Calculated properties

Calculations on splitting of chemisorbed CH$_3$O into adsorbed HCHO and a hydrogen adatom on Al-terminated Al$_3$Ta(110) with r2SCAN+rVV10//rev-vdW-DF2 (remark: not checked against measurements) yield a reaction energy relative to isolated adsorbed species, without coadsorbate interactions of 1.30 eV.
Calculations on one NH3 molecule in Si$_{30}$C$_{10}$O$_{55}$H$_{30}$ supercell representing OSG (SiCOH) with 1 terminal methyl per 3 Si with r2SCAN on r2SCAN+rVV10 geometries (remark: not checked against measurements; the glass is a bond-switching model) yield a solution energy E$_{sol}$ at the lowest-energy site (gas-phase reference, negative = bound, median over 5 simulation cells) of -0.26 eV.
With r2SCAN-D4/SMD//B3LYP-D4, we obtain for the aqueous substitution reaction between H$_3$PO$_4$ and SiF$_3$(OB(OH)$_2$) yielding SiF$_3$(OP(O)(OH)$_2$) and B(OH)$_3$ (1 M in pure H2O, no dissociation, no explicit solvent waters) (remark: checked against only a few measurements) a ΔG at 25 °C of 9.8 kJ/mol.
With ωB97M-V//PBE0-D3(BJ), we obtain for gaseous [V(NEtMe)4]2 (remark: spin-contaminated; a ground state's spin is unsure) a spin multiplicity of the ground state of 1.
With transition-state theory on HSE06-D3(BJ)//r2SCAN+rVV10, we obtain for the reaction Mo(cht)(CO)3 → Mo(cht)(CO)2* + CO (Mo(cht)(CO)3 = tricarbonyl(cycloheptatriene)molybdenum) at a full inhibitor layer of butylphosphonic acid (bound by BuPO3H2 + OH* → PC4H10O3* + H2O; 5.4 per nm²) on amorphous Al2O3 with 7.2 OH per nm² (1.11 nm² cell, gas at 10 Pa) (remark: not checked against measurements; from a constrained structure, not a true saddle; one patch of a glass that a learned potential made; the reference layer relaxed to a lower form; the slab has a lower form; with estimated vibrations) a common logarithm of the forward reaction rate coefficient (per second, from the adsorbed state) at 250 °C of -121.2.
Calculations on Pca2₁ ZrO$_2$ with Ca on 3.12% and Nb on 6.25% of the cation sites (zero stress, single Zr$_{29}$Nb$_2$CaO$_{64}$ SQS, single domain, axis 1 ∥ long axis, axis 3 ∥ P (fluorite reference)) with r2SCAN+rVV10 (remark: not checked against measurements) yield a piezoelectric constant e$_{33}$ of -1.65 C m⁻², a piezoelectric constant e$_{31}$ of -1.85 C m⁻², a piezoelectric constant e$_{32}$ of -1.94 C m⁻², a piezoelectric constant e$_{15}$ of -0.25 C m⁻² and a piezoelectric constant e$_{24}$ of 0.79 C m⁻².
Calculations on H at the coincidence-lattice interface between Cu(111) and Si-terminated 3C-SiC(111) (most stable interstitial site, 0.72 nm² per solute atom, 13:9 coincidence of surface unit cells, 13.9° in-plane rotation, strain in SiC of -1.4% and -1.4%) with r²SCAN (remark: not checked against measurements; an idealized interface, with no sites tried inside the SiC) yield an impurity segregation energy, bulk Cu interstitial site as zero (negative = exothermic segregation) of -0.15 eV.
With rev-vdW-DF2//r2SCAN+rVV10, we obtain for the reaction HfCp(OMe)3 → Hf(C5H5)(OMe)2* + OMe* (HfCp(OMe)3 = (cyclopentadienyl)trimethoxohafnium) on amorphous HfO2 with 6.7 OH per nm² (1.19 nm² cell) (remark: r2SCAN+rVV10 missed its lab check on barriers; a lower path may exist; one patch of a glass that a learned potential made) an energy barrier with respect to the adsorbed state of 1.32 eV and an apparent barrier (transition state vs. separated reactants) of -0.96 eV.
Calculations on $\mathrm{Ag_{Si}}$ in 3C-carborundum (using elemental reference phases for the atomic chemical potentials) with r2SCAN with HSE06 band edges (remark: not converged with the cell's size; not checked against measurements) yield a midgap formation energy of 6.74 eV and a preferred defect charge q with the electron chemical potential at mid-gap of 0.00 e.
With PBEsol ΔSCF on r2SCAN geometries, we obtain for interstitial H next to interstitial O in bixbyite In2O3 (Ia-3) (charge +1, atom: In with 7 O at 2.12 to 2.35 Å, 2.2 Å from the defect) (remark: such values missed their lab check, which had only other elements) an In 3d core-level shift relative to the same site in the perfect crystal of 0.67 eV and an In 3d BE shift referenced to the mean over In sites in the pristine host of 0.68 eV.
With HSE, we obtain for a $\mathrm{V_{Ga}}$-$\mathrm{V_{P}}$ pair in cubic gallium(III) phosphide (charge -1, spin 1/2, about Cs symmetry, nucleus: Ga with 3 P at 2.33 to 2.34 Å, with the most spin, mean of 2 alike) (remark: this charge is never the stable one) a local spin population from Voronoi analysis of 0.250 electrons, a spin-up minus spin-down s occupation in the atom's PAW sphere of 0.018 electrons, a spin-up minus spin-down p occupation in the atom's PAW sphere of 0.109 electrons and a d-orbital spin population in the atom's PAW sphere of 0.002 electrons.
Calculations on an isolated neutral N–Re atom pair (collision: head-on, energy: CM frame, electronic state: lowest found) with scalar-relativistic r2SCAN (remark: not checked against measurements; lacks spin-orbit coupling, which matters here) yield a minimum internuclear distance at a collision energy of 1 eV of 1.302 angstrom, a minimum internuclear distance at a collision energy of 3 eV of 1.267 angstrom, a minimum internuclear distance at a collision energy of 10 eV of 1.181 angstrom, a minimum internuclear distance at a collision energy of 30 eV of 1.044 angstrom and a minimum internuclear distance at a collision energy of 100 eV of 0.850 angstrom.
With r2SCAN with HSE06 band edges, we obtain for $\mathrm{W_{Ga}}$ in wurtzite gallium(III) nitride (under the most favourable growth conditions for the dopant, Δμ_W = 0 eV and Δμ_Ga = -0.27 eV relative to the elemental phases) (remark: an unsure finite-size correction; not checked against measurements) a formation energy at the VBM for charge state +3 of -2.85 eV.
Calculations on one Ne atom in hydrogenated amorphous silicon, with 10% H (modelled as H12Si108) (at one cell's bottleneck, in a ring of 11 Si atoms, centred 1.47 Å from the nearest atom of the undisturbed glass, closest contact Ne to H 2.11 Å) with rev-vdW-DF2 on r2SCAN+rVV10 geometries (remark: not checked against measurements; a learned potential made the glass; the top is approximate, as no saddle converged) yield an energy barrier for permeation from the gas phase to the highest saddle point on the most favourable path through the glass of 1.46 eV and an overall diffusion barrier along the optimal minimum-energy path (MEP) through the glass, referenced to the lowest-energy site of 1.29 eV.
With r2SCAN on HSE06 geometries, we obtain for F on O's site next to P on Si's site in alpha-quartz SiO2 (P3221) (charge -1, spin 1/2, about C1 symmetry, nucleus: Si with 4 O at 1.59 to 1.63 Å, 4.38 Å from the atom with the most spin) (remark: this charge is never the stable one; the isotropic part lacks core polarization) an isotropic hyperfine constant a(²⁹Si) of -37.4 MHz and a silicon-29 dipolar hyperfine coupling constant (A∥ − A$_{iso}$)/2 of -1.55 MHz.
With r2SCAN+rVV10, we obtain for one adsorbed Rh atom on an W(110) substrate (remark: this method missed its lab check on barriers) an adatom migration barrier for hopping in the most favorable direction of 0.767 eV.
Calculations on the reaction S(surface) + 2 H2O(g) → 2 O(surface) + H2S(g) + H2(g) on single layer of MoS$_2$ in which 5.7 sulfur atoms per nm² have each been exchanged for 2 O (1.40 nm² slab cell) with r2SCAN+rVV10 (remark: not checked against measurements; a rebuilt layer, which a real surface needn't reach) yield an average reaction energy from zero to this coverage of 2.48 eV and an average reaction energy from 2.9 per nm² to this coverage of 1.94 eV.
Calculations on gaseous SeHF (name: fluorohydridoselenium) with PBE0-D3(BJ)//ωB97X-D3(BJ) (remark: this method's mean absolute error is over its lab check's limit) yield an electron affinity E(optimized neutral) − E(optimized anion) of 1.20 eV.
Calculations on one H2O molecule in amorphous Si4O5N2 (at one cell's bottleneck, in a ring of 8 Si, 3 N and 5 O atoms, centred 2.07 Å from the nearest atom of the undisturbed glass, closest contact H to O 1.73 Å) with PBE0-D3(BJ) on r2SCAN+rVV10 geometries (remark: not checked against measurements; a learned potential made the glass; for the intact gas, which may also react with the glass; a lower path may be missing) yield an energy barrier for permeation from the gas phase to the highest saddle point on the most favourable path through the glass of 1.01 eV and an overall diffusion barrier along the optimal minimum-energy path (MEP) through the glass, referenced to the lowest-energy site of 1.60 eV.
With HSE06 (relaxed in HSE06), we obtain for substitutional N at the O site in a-InGaZnO with In:Ga:Zn = 3:1:1 (where the host O atom was bonded to Zn at 1.96, 2.06 and 2.14 Å and to In at 2.08 Å) (remark: a learned potential made the glass; not checked against measurements, and a related check on crystals missed; one site in one model) a reaction energy ΔE for V_O (charge 0) + ½N$_2$ → filled site (charge -1) with E$_F$ at the conduction band minimum (negative if favourable) of 1.25 eV and a reaction energy ΔE for V_O (charge +2) + ½N$_2$ → filled site (charge -1) with E$_F$ at the conduction band minimum (negative if favourable) of 1.27 eV.
With r²SCAN, we obtain for a Zn atom (bonded to 4 O; 3.14 Å from the defect) at interstitial H (charge -1; as a hydroxyl; nearest metals Zn at 2.5 Å, Ga at 2.7 Å, Zn at 2.7 Å, In at 2.8 Å and Zn at 2.8 Å) in amorphous InGaZnO$_4$ (a-InGaZnO$_4$) (remark: not checked against measurements; a learned potential made the glass; metals trap two of the electrons, and in HSE06 such forms are almost never as stable as charge +1; includes a lasting rearrangement of the glass; without the cell's charged background, about 0.2 eV higher per unit of positive charge; with the core hole its sign may differ) a Zn 1s binding energy shift in the initial-state approximation, relative to the Zn mean in the pristine film of 0.13 eV and an initial-state contribution to the Zn 1s binding energy shift, referenced to the same atom with no defect present of 0.10 eV.
With PBEsol on HSE06 geometries, we obtain for a $\mathrm{B_{Al}}$-$\mathrm{V_{Al}}$ pair in wurtzite aluminium nitride (P6$_3$mc, no. 186) (charge -2, spin 1/2, about C1 symmetry, nucleus: B with 4 N at 1.59 to 1.68 Å, part of the defect, 1.59 Å from the atom with the most spin) an isotropic hyperfine parameter a for ¹¹B of -16.4 MHz, an axial part b of the boron-11 hyperfine tensor (where A∥ = a + 2b) of 2.09 MHz, a nuclear quadrupole coupling constant of ¹¹B of 0.43 MHz and a local spin population from Voronoi analysis of -0.006 electrons.
With GGA-PBEsol, we obtain for perovskite SrTiO3 with 1 La for Sr and 1 Al for Ti in 4 formula units (lowest arrangement found, (001) film clamped to the lattice of SrVO3, space group P2, pseudocubic axes a ≤ b) (remark: not checked against measurements; for one orientation of the dopants; omits the quantum motion that keeps real SrTiO3 non-polar; includes local shifts around the defects) an average polar displacement of Ti along a of 0.000 angstrom, a mean polar displacement Δ_Ti along b of 0.000 angstrom, an average c-axis polar displacement of titanium atoms of 0.004 angstrom and an ionic polarisation (point-charge model, formal valences) of 0.6 μC cm⁻².
With PBE0-D3(BJ), we obtain for gaseous [GaCl2(OMe)]2 a molecular dipole of 0.01 D, an ε$_{HOMO}$ of -9.14 eV, a calculated HOMO–LUMO gap of 7.67 eV, a zero-point vibrational correction of 240.3 kJ/mol, a standard molar entropy at 298 K of 538 J/(mol K) and a calculated harmonic wavenumber of the strongest IR absorption band of 1069 cm-1.